With PBEsol on rescaled r2SCAN geometries, we obtain for a freestanding [0001]-oriented nanowire, 0.58 nm in diameter, of titanium (Ti) (P63/mmc) (7 atoms per repeat) (remark: partly reconstructed from the ideal cut; a lower magnetic state may have been missed) a largest local magnetic moment on any atom of 1.34 μB, a lowest site magnetic moment (largest moment taken as positive) of -0.42 μB and a net total of the atom-resolved magnetic moments (7-atom cell) of 1.50 μB.
With GGA-PBEsol, we obtain for decohesion at a (0001) layer of bismuth atoms substituting for cobalt in cobalt (Co) (P63/mmc) (4.78 Bi per nm² or 1 per 4 primitive cells of the plane, neutral cell, cut between atomic planes 1.98 Å apart) a maximum local magnetic moment at a rigid opening of 0.25 Å of 1.72 μB, a maximum local magnetic moment at a rigid opening of 0.45 Å of 1.74 μB, a maximum local magnetic moment at a rigid opening of 0.51 Å of 1.75 μB, a maximum local magnetic moment at a rigid opening of 0.65 Å of 1.76 μB, a maximum local magnetic moment at a rigid opening of 0.9 Å of 1.77 μB and a maximum local magnetic moment at a rigid opening of 1.4 Å of 1.78 μB.